First-principles data

According to PBE0-D3(BJ), the gas-phase reaction BH3 + H2S → BH2(SH) + H2 has an absolute wavenumber of the transition state's imaginary normal mode of 728 cm^-1, a S-H distance of the breaking bond at the TS of 1.566 Å, a B-H distance of the breaking bond at the TS of 1.264 Å, a forming H-H bond length in the transition state of 1.174 Å and a TS B-S bond distance (bond being made) of 2.049 Å.

At the PBEsol on r²SCAN geometries level, the model's 2 W atoms bonded to eight W and two O in the electrode in a stack of amorphous HfO2 between W(110) electrodes (remark: atoms' shifts narrowly missed their lab check; one small model of the interface; the stack has a lower, rebuilt form) shows a mean initial-state W 4f BE shift vs. the mean BE inside the electrode of 0.49 eV, a minimum W 4f initial-state CLS with respect to the average line position in the electrode interior of 0.41 eV and a W 4f ΔBE (initial state, max) vs. the electrode-interior average of 0.58 eV.